Calculated properties

At the LAK on r²SCAN geometries level, an O atom (bonded to 3 In at 2.07 to 2.21 Å) in amorphous InGaZnO₄ (defect-free quenched configuration #6) (remark: such values missed their lab check; a learned potential made the glass) shows a C_Q (e²qQ/h) of ¹⁷O of 3.86 MHz.